{"formula": "wurtzite GaN", "sg": "P63mc", "case": "B on Ga's site next to interstitial N, charge -1, Cs symmetry, local vibrational mode: the 6th highest of 10, in a phonon gap", "xc": "DFT-r2SCAN", "fraction of the mode's kinetic energy localized on the defect's N atom": 0.21, "modal KE fraction (N neighbour, 1.65 Å from defect B)": 0.17, "fraction of the mode's kinetic energy localized on the defect's B atom": 0.15, "modal KE fraction (N neighbour, 1.69 Å from defect B)": 0.11, "modal KE fraction (N neighbour, 1.70 Å from defect B)": 0.10, "modal KE fraction (N neighbor, 1.48 Å from defect N)": 0.04}
{"formula": "4H-SiC", "sg": "P63mc", "case": "Mg on Si's site next to Si on C's site, 4H polytype, charge +3, Cs symmetry, local vibrational mode: the 2nd highest of 4, mostly of atoms other than the defect's Si, in a phonon gap", "xc": "DFT-r2SCAN", "fractional contribution to the mode kinetic energy from the lesser contributor of 2 silicon atoms 2.44 Å from the defect's silicon": 0.03, "E_kin(atom)/E_kin(mode) for one Si at 2.49 Å from the defect Si": 0.02}